We ran MACE-MPA-0 (machine-learned potential) on a neutral vacant Sb site (8-fold site) in Zr₃Pt₄Sb₄ (zirconium platinum antimonide) (I4̄2m, no. 121) (vs. pure elements, 33 atoms/cell) and found that its energy of formation is 3.43 eV.